MoTe2 (space group P21/m), sheet, 1 layer by mTASK (remark: doubtful: the average over energy may be far from the value at the Fermi level itself, and can even change the other way) => D(E) averaged from about 0.2 eV below to about 0.2 eV above E_F 0.144 states/eV per atom